- Al(C2H5)3 coadsorbed with a pre-existing acetylacetonate adlayer (2.5 acac per nm²) on an Al/Sc-terminated Al3Sc(111) slab, 2.03 nm² cell, acac: acetylacetonate: r2SCAN+rVV10//rev-vdW-DF2 (remark: the same calculation in rev-vdW-DF2 missed its lab check on clean surfaces) binding energy to the surface (negative if bound) -1.31 eV